Simulation summary

| formula | symmetry | system | functional | remark | result |
|---|---|---|---|---|---|
| monoclinic HfO₂ | - | (Ca(Hf) + Hᵢ) complex, spin state with total moment 1 μB for defect charge 0 and 0 μB for defect charge -1 | HISS | one charge is never the lowest (negative U); such values missed their lab check | effective phonon energy (charge 0, along the 0/-1 configuration coordinate) 27 meV; relaxation energy (charge -1, from the geometry of charge 0) 1.61 eV; Huang Rhys factor (charge -1, from the geometry of charge 0) 50; effective phonon energy (charge -1, along the 0/-1 configuration coordinate) 29 meV; emission width at 0 K (electron capture at charge 0) 0.58 eV |
| bare CoSi2(111), ending in a Si-Co-Si trilayer | - | Cl atom (bonded to Si and Co of the surface) of reacted PCl3 (split into P (on Co and Si), 2 × Cl (on Si) and Cl (on Co and Si)), coverage 0.91 per nm² | RPBE ΔSCF on r2SCAN+rVV10 geometries | not checked against measurements; other products may be lower | core-level Cl 2p3/2 binding-energy shift (relative to Cl bonded to P in gaseous PCl3, after adding the adsorbate-free surface's work function) -2.09 eV |
| (101) face of alpha-cristobalite SiO₂ carrying 4.9 hydroxyls per square nanometre as single silanols | - | O atom (in C6H15O6Si; bonded to 2 O) of the adsorbed product of the step O-Si(OEt)3* + O3 → O-Si(OEt)2(OCHMe-OOOH)* (earlier: Si(OEt)4 binds at O-H and loses OEt as EtOH), surface coverage 0.61 nm⁻² | HSE06 ΔSCF on r2SCAN+rVV10 geometries | its lab check passed, but had no case like this; the product may have lower forms; less sure, as electrons probably drifted into a level that the hole pulls down | core-level O 1s binding energy (from the vacuum level of the adsorbate-free surface, calibrated to one measured line) 541.15 eV; core-level O 1s binding-energy shift (relative to the substrate's own line) 3.20 eV |
| amorphous InGaZnO_x (In/Ga/Zn molar ratio 10/1/1) | - | In atom (bonded to 6 O; 3.85 Å from the defect) at an O vacancy (charge +2; the missing O was bonded to 4 In; nearest metals In at 2.0 Å, In at 2.2 Å, In at 2.3 Å, In at 2.3 Å and Ga at 3.4 Å) | r²SCAN | not checked against measurements; a learned potential made the glass; without the cell's charged background, about 0.2 eV higher per unit of positive charge; with the core hole its sign may differ | initial-state In 1s binding-energy shift (relative to its element's mean in the defect-free film) -0.14 eV; initial-state In 1s binding-energy shift (relative to the same atom without the defect) -0.03 eV |
| a parallel bilayer of MoSi2N4 in AbBcBbA BcCaCcB stacking | - | at +4% biaxial strain, sites lettered from the bottom, anions in capitals | HSE06 on r2SCAN+rVV10 geometries | not checked against measurements | calculated band gap 1.3 eV |
| zinc-blende Si₀.₅Ge₀.₅ | #216 | Mn(Si) defect, ordered alloy, defect charge -1, spin state S = 2, approximate point group Cs | r2SCAN on HSE06 geometries | may be spin-contaminated | net spin on all the Ge atoms -0.27 electrons; net spin on all the Mn atoms 4.24 electrons; net spin on all the Si atoms 0.02 electrons |
| amorphous In-Ga oxide (In:Ga = 1:2) | - | O atom (bonded to 2 In and 2 Ga; 3.93 Å from the defect) at interstitial H (charge +1; as a hydroxyl; nearest metals Ga at 2.5 Å, Ga at 2.6 Å, Ga at 2.8 Å, Ga at 2.9 Å and In at 3.1 Å) | HSE06 on r2SCAN geometries | such values missed their lab check; a learned potential made the glass; includes a lasting rearrangement of the glass | quadrupole coupling C_Q of ¹⁷O -2.08 MHz |
| wurtzite ZnO | #186 | Au(Zn) defect, q = +1, Au relaxed off-site, no electron–phonon scattering, defect density 1e20 cm⁻³ | r2SCAN + T-matrix and Boltzmann transport | this method missed its lab check on dopants that give free carriers; the defect's scattering is probably a little low; sensitive to a small gap between the defect's levels | lattice thermal conductivity at 300 K (perpendicular to c) 24.6 W/(m K); lattice thermal conductivity at 300 K (along c) 29.2 W/(m K) |
| OH on clean TiC(100) | - | non-dissociative adsorption, θ = 0.82 nm⁻² | vdW-DF2 | at best metastable, as a reacted form is lower in r2SCAN+rVV10 | shortest bond from adsorbate O to surface Ti 1.88 Å |
| NbB2 | P6/mmm | W migration by the interstitial mechanism | optB86b-vdW on r2SCAN geometries | not checked against measurements | energy of the true interstitial above the lowest form, where it takes a host atom's site 1.20 eV |
| β-Si₃N₄ | #176 | (C(Si) + Mg(Si)) complex, lowest formation energy configuration for each q | r²SCAN | not checked against measurements | relaxation volume (charge 0) 2.2 Å³; slope of the formation energy with tensile biaxial strain in the (001) plane (charge 0) -236 meV/%; slope of the formation energy with tensile strain under uniaxial stress along [100] (charge 0, minimum over orientations) -196 meV/%; slope of the formation energy with tensile strain under uniaxial stress along [100] (charge 0, maximum over orientations) 69 meV/% |
| extra O atom at an interstitial site near the amorphous Al₂O₃/amorphous InGa₃Zn₂O₈ interface | - | a-Al₂O₃ side, 2.4 Å from interface 1, nearest neighbors 3 Al and 1 O (q = 0), 4 Al (q = -2) | HSE | one site in one model | net spin moment (charge state 0) 0.00 μB; length of the O atom's shortest bond, to O (charge state 0) 1.416 Å; intrinsic atomic orbital (IAO) charge of the O atom (charge state 0) -0.42 e |
| the gas-phase protolysis ScCp2Cl + HI → ScCpClI + CpH | - | - | ωB97M-V//ωB97X-D3(BJ) | - | Eckart tunneling factor at the highest transition state (100 °C) 1.4; Eckart tunneling factor at the highest transition state (200 °C) 1.3; Eckart tunneling factor at the highest transition state (300 °C) 1.2; Eckart tunneling factor at the highest transition state (400 °C) 1.1 |
| gaseous Cr(C2H4)(CO)3 | - | name: tricarbonyl(ethylene)chromium | ωB97M-V//ωB97X-D3(BJ) | not checked against measurements; a ground state's spin is unsure | adiabatic ionization energy 5.89 eV |
| TiSi | #62 | vacancy-mediated platinum diffusion, Ti-site substitution plus Ti vacancy, b < c < a cell convention | optB86b-vdW on r2SCAN geometries | not checked against measurements | solute-vacancy binding energy (positive if they attract) 0.51 eV |
| hexagonal La2O3 | P-3m1 | Si on La's site next to a vacancy of La, charge -1, spin 1/2, about C1 symmetry, nucleus: O with 1 O at 2.40 Å and 4 La at 2.40 to 2.51 Å, 2.4 Å from the atom with the most spin | r2SCAN on HSE06 geometries | this charge is never the stable one; in a test radical the isotropic part was over 25% off the all-electron value | isotropic ¹⁷O hyperfine coupling a -55.1 MHz; axial ¹⁷O hyperfine coupling b (A∥ = a + 2b) -43.3 MHz |
| W-substituted TiO₂ (rutile phase, 2 W replacing Ti, 1 Ti vacancy, 16 f.u. cell) | - | putative ground state (lowest found), stress-free, Fmm2, axes of the ideal rutile cell, a ≤ b | GGA-PBEsol | the same calculation in PBEsol on the r2SCAN+rVV10 structure missed its lab check | optical permittivity along a 7.08; optical permittivity along b 7.08; optical permittivity along c 7.92 |
| reaction Ru(PhEt)(chd)(g) → Ru(s) + PhEt(g) + chd(g) | - | PhEt: ethylbenzene, chd: 1,3-cyclohexadiene | CCSD(T) with measured sublimation enthalpies | - | reaction enthalpy at 298 K -0.52 eV |
| bare AlN(10-10) | - | ordered monolayer of the carboxylic acid C13H23F3O2 (R-COOH → RCOO* + H*, R = 12,12,12-trifluorododecyl, H* on a surface anion), 3.24 molecules per nm², 1 per cell | optB88-vdW on rev-vdW-DF2 geometries | this kind of calculation missed its lab check; such changes were mostly too negative | change in work function on coating (the step in the vacuum level, with no band bending) -0.65 eV |
| S diffusion in bulk Mo | - | - | r²SCAN | this method missed its lab check | energy of the substitutional S above the most stable state of S there 0.00 eV; energy of the S interstitial or interstitialcy above the most stable state of S there 2.59 eV |
| OH-terminated m-ZrO₂(1̄11) (4.5 bridging OH nm⁻²) | - | O atom (in C9H17N2O3Zr; bonded to C and O, and to Zr of the surface) of the adsorbed product of the step O-Zr(C5H5)(NMe2)2* + O3 → O-Zr(C5H5)(NMe2)(NMeCH2-OOOH)* (earlier: ZrCp(NMe2)3 binds at O-H and loses NMe2 as HNMe2), surface coverage 0.75 nm⁻² | HSE06 ΔSCF on r2SCAN+rVV10 geometries | its lab check passed, but had no case like this; the product may have lower forms; less sure, as electrons probably drifted into a level that the hole pulls down | core-level O 1s binding energy (from the vacuum level of the adsorbate-free surface, calibrated to one measured line) 538.21 eV; core-level O 1s binding-energy shift (relative to the substrate's own line) 3.57 eV |
| Nb diffusion along the Ir(111)/Ti-terminated TiN(111) coincidence interface | - | 16:13 heterointerface supercell, azimuthal angle 13.9°, misfit strain of 0.8% and 0.8% accommodated in TiN | RPBE | the same calculation in r2SCAN missed its lab check; an idealized interface | energy of the substitutional Nb above the most stable state of Nb there 0.00 eV |
| Ta | #229 | vacancy-mediated hafnium diffusion, substitutional on the Ta site, paired with V_Ta | RPBE on r2SCAN geometries | not checked against measurements | migration barrier (in all three dimensions) 0.73 eV; top of the highest hop in which the guest moves (above the lowest guest-vacancy pair) 0.49 eV; solute-vacancy binding energy (positive if they attract) 0.40 eV |
| ordered Hf₀.₅Zr₀.₅O₂ | #7 | (Sr(Hf) + Vac(O)) complex, polar orthorhombic phase, Hf and Zr in alternate (001) planes, charge -1, spin 1/2, on the O site with 2 Hf and 1 Zr at a mean 2.11 Å, about C1 symmetry, nucleus: Zr with 6 O at 2.03 to 2.24 Å, with the most spin | PBEsol on HSE06 geometries | the isotropic part is numerically unsure by about 3 MHz; the isotropic part lacks core polarization | isotropic ⁹¹Zr hyperfine coupling a -102 MHz |